PtSSe (space group P21/m, no. 11), in the unit cell of HfSSe by r2SCAN+rVV10 → computed bandgap energy 1.00 eV
Zn2HfSnO6 (space group R3), at 4 GPa by PET-OMAD-S (machine-learned potential) → cell volume per atom 11.1 Å3/atom